| Formula | System | Method | Remark | Result |
|---|---|---|---|---|
| gas-phase reaction Ti(NEtMe)(OMe)3 → Ti(NHMe)(OMe)3 + C2H4 | - | ωB97M-V//PBE0-D3(BJ) | not checked against measurements | reaction enthalpy change, ΔH_rxn (298 K) 83.5 kJ mol⁻¹; Gibbs free energy of reaction at 298 K and 1 bar 32 kJ mol⁻¹; Gibbs free energy of reaction at 500 K and 1 bar -4 kJ mol⁻¹; Gibbs free energy of reaction at 700 K and 1 bar -40 kJ mol⁻¹ |
| reaction WCl5(g) + 9/2 SiH3CH3(g) → WSi2(s) + 5/2 SiCl2(g) + 27/4 H2(g) + 9/2 CH3(g) | - | ωB97M(2) with measured sublimation enthalpies and rev-vdW-DF2's formation energy of the solid | the same calculation in ωB97M-V missed its lab check | 298 K reaction enthalpy 8.49 eV |
| atomic F adsorbed on Al-terminated RuAl(100) precovered with 4.7 I per nm² | 1.07 nm² cell | rev-vdW-DF2 | this method missed its lab check on clean surfaces | binding energy to the surface (negative if bound) -5.53 eV; ΔE_ads relative to the clean surface (positive = weaker adsorption) 0.39 eV |
| elementary step AlH(CH3)2* → Al(CH3)2* + H* on the Al-terminated (001) surface of θ-phase CuAl2 at a preadsorbed Cu coverage of 21.9 nm⁻² | in-plane cell area 1.46 nm² | rev-vdW-DF2 | the layer has a lower arrangement that the search missed; the barrier may be too high, as the path starts above the reactants' lowest state; the surface itself rearranges; counts from the reactant's rearranged layer; the layer is metastable | stretched Al-H bond length in the TS geometry (bond breaking) 1.90 Å; imaginary frequency of the transition state (magnitude, rigid slab) 154 cm^-1; total net Bader charge of the adsorbed species in the TS geometry 0.25 e; zero-point energy correction to the forward activation energy -0.04 eV |
| hydroxylated monoclinic HfO2(-111), with 2.3 terminal OH and 2.3 bridging OH per nm² | band of the bend of CH bonded to two C (mixed with the bend of NH bonded to C and Hf; C-C stretch of CH bonded to two C; the 3rd highest in wavenumber of 9 such; one mode per cell) at the reacting site after the step OH* + aniline → NHPh* + H2O, 1.3 nm² cell | DFT (PBEsol) | not checked against measurements; the product may have lower forms | out-of-plane IR intensity per cell 22 km/mol |
| wurtzite GaN with Zn on 6.25% of the cation sites and compensating vacancies on 2.08% of the N sites | stress-free, one quasi-random Ga45Zn3N47 cell | r²SCAN+rVV10 | not checked against measurements | electromechanical coupling factor kt² 1.9 % |
| slab model of the orthorhombic Pbcn ZrO2 (110) surface (free-standing, 4 cation layers) | 2 adsorbed H2O per face per 39 Å² surface unit cell, indices based on a 5.0 × 5.6 × 5.2 Å unit cell | r²SCAN+rVV10 | this method missed its lab check; the Pbcn crystal isn't quite a minimum; it may have no barrier to the lower form; only metastable | surface energy per unit area (mean of both faces, relative to the crystal and free H2O at 0 K) 0.1 J/m^2; average adsorption energy E_ads per H2O molecule, referenced to the clean slab (negative if favourable) -1.961 eV |
| single gas-phase pair of neutral Zn and Nb atoms | lowest electronic state found, relative to the separated-atom limit | scalar-relativistic PBE0 | not checked against measurements | interaction energy at a separation of 0.3 Å 7890.8 eV; interaction energy at a separation of 0.35 Å 5310.3 eV; interaction energy at a separation of 0.4 Å 3686.1 eV; interaction energy at a separation of 0.45 Å 2625.4 eV; interaction energy at a separation of 0.5 Å 1929.6 eV; interaction energy at a separation of 0.6 Å 1050.7 eV |